Simulation summary

formula, space group, case, functional, D(E) averaged from about 0.2 eV below to about 0.2 eV above E_F [states/eV per atom]
Ir3Pt, P4/mmm, "(110) surface, 7.7 Å film", r²SCAN, 1.262
niobium tin selenide (NbSnSe4), C2/m, "two-dimensional crystal, layer count 1", LDA, 0.503
intermetallic TiMo2, P-3m1, "(10-10) slab, d_slab = 7.6 Å", HSE06, 0.710
V, Pm-3n, -, r²SCAN+D3(BJ)-ATM, 1.145